When tetragonal BeAg2GeO4 (I-4) is calculated with DFT-r2SCAN, the mass density is 6.37 g/cm3, the formation energy ΔEcp relative to the most competing phases is 19 meV per atom and the E_coh per atom is 4.57 eV atom⁻¹.